Task: estimate the r²SCAN result for a neutral Pt vacancy (next to 8 Ni and 4 Pt) in Fe2Pt5Ni5 [C2/m] (36-atom cell, from the pure elements).
Answer: defect formation enthalpy ΔH_f 1.64 eV

Q: What does r²SCAN give for neutral H in an interstitial position (H_{i}) in Co2NiCuAl4 [P4/mmm] (32-atom cell, chemical potentials of the pure elements) (remark: doubtful: it includes the strain energy of another functional's geometry)?
A: The defect formation enthalpy ΔH_f is 0.90 eV.

Q: What does PBEsol give for a neutral Cd vacancy (V_{Cd}) (next to 1 S and 3 Te) in Mg3Cd3S4Te2 [P3m1] (48-atom cell, chemical potentials of the pure elements) (remark: doubtful)?
A: The defect formation enthalpy ΔH_f is 1.61 eV.

Q: What does r²SCAN give for a neutral Nb vacancy (V_{Nb}) (16-fold site) in Nb4SiC2 [Cmcm] (42-atom cell, chemical potentials of the pure elements)?
A: The defect formation enthalpy ΔH_f is 3.07 eV.

Task: estimate the PET-OMAD-S (machine-learned potential) result for a neutral C vacancy (V_{C}) (site 2 of 2) in Ti6TaAlC4 [P-6m2] (48-atom cell, chemical potentials of the pure elements).
Answer: defect formation enthalpy ΔH_f 2.06 eV

Q: What does PBEsol give for neutral B in an interstitial position (B_{i}) in CrNi3Te4 [P-43m] (32-atom cell, chemical potentials of the pure elements)?
A: The defect formation enthalpy ΔH_f is 0.53 eV.

Q: What does GAM give for a neutral Sr-on-Pt antisite defect (Sr_{Pt}) in SrCa3Pt [Pm-3m] (40-atom cell, chemical potentials of the pure elements) (remark: doubtful: it includes the strain energy of another functional's geometry)?
A: The defect formation enthalpy ΔH_f is 4.80 eV.

Task: estimate the r²SCAN result for a neutral Fe vacancy (V_{Fe}) in RuFeTe4 [P2/m] (24-atom cell, chemical potentials of the pure elements).
Answer: defect formation enthalpy ΔH_f 1.24 eV

Q: What does HSE06 give for a neutral C vacancy (V_{C}) (site 2 of 4) in NbTi5C6 [P2/m] (24-atom cell, chemical potentials of the pure elements) (remark: doubtful: it includes the strain energy of another functional's geometry)?
A: The defect formation enthalpy ΔH_f is 1.09 eV.

Q: What does r2SCAN+D3(BJ) give for a neutral Sc-on-Y antisite defect (Sc_{Y}) (site 1 of 3) in Y3Sc4InN8 [Cm] (32-atom cell, chemical potentials of the pure elements)?
A: The defect formation enthalpy ΔH_f is -0.47 eV.

Task: estimate the vdW-DF3-opt2 result for a neutral Te vacancy (V_{Te}) (site 4 of 5) in Mg2Zn4SeTe5 [P3m1] (36-atom cell, chemical potentials of the pure elements) (remark: doubtful: it includes the strain energy of another functional's geometry).
Answer: defect formation enthalpy ΔH_f 2.94 eV

Task: estimate the MACE-MPA-0 (machine-learned potential) result for a neutral Zr-on-Ta antisite in Zr2TaRh [P4/mmm] (32-atom cell, from the pure elements).
Answer: defect formation enthalpy ΔH_f -0.02 eV

Task: estimate the r²SCAN result for a neutral Ca vacancy (V_{Ca}) in Ca2Pd2Cu [Immm] (30-atom cell, chemical potentials of the pure elements).
Answer: defect formation enthalpy ΔH_f 2.51 eV

Q: What does HSE06 give for a neutral Al vacancy (V_{Al}) in Hf3CrAl3Ge2 [P31m] (27-atom cell, chemical potentials of the pure elements) (remark: doubtful: it includes the strain energy of another functional's geometry)?
A: The defect formation enthalpy ΔH_f is 0.60 eV.

Q: What does PBEsol give for a neutral Cd vacancy (site 1 of 3) in CdSe [R3m] (42-atom cell, Cd-rich)?
A: The defect formation enthalpy ΔH_f is 3.28 eV.

Task: estimate the HSE06+D3(BJ) result for neutral N in an interstitial position (N_{i}) in Ta3MoS7Se [R3m] (36-atom cell, chemical potentials of the pure elements) (remark: doubtful: it includes the strain energy of another functional's geometry).
Answer: defect formation enthalpy ΔH_f 1.38 eV